Compound; System; Theory; Remark; Harmonic normal-mode frequency [cm-1]
α-cristobalite SiO2(101) with 4.9 single silanols per nm²; "band of the Si-O stretch of OH bonded to Si (mixed with the bend of OH bonded to Si; motion of the slab's own bonds; the lower in wavenumber of 2 such; one mode per cell) at the reacting site after the step O-SiMe3* + SiH2Cl2 → O-SiH2Cl* + SiMe3Cl (earlier: SiMe3(NMe2) binds at O-H and loses NMe2 as HNMe2), 1.6 nm² cell"; DFT (PBEsol); "such values missed their lab check in r2SCAN+rVV10; the product may have lower forms"; 884
dimerized Si(100) slab (2×1 reconstruction, one terminal H per dimer atom); "band of the bend of CH bonded to two C and Ru (mixed with the C-C stretch of CH bonded to two C and Ru; wag of CH2 bonded to two C; the highest in wavenumber of 5 such; one mode per cell) at the reacting site after the step Si-H* + Ru(EtCp)(dmpd) → Si-Ru(EtCp)* + Hdmpd (dmpd = 2,4-dimethylpentadienyl), simulation cell of 1.2 nm²"; r²SCAN+rVV10; the product may have lower forms; 1328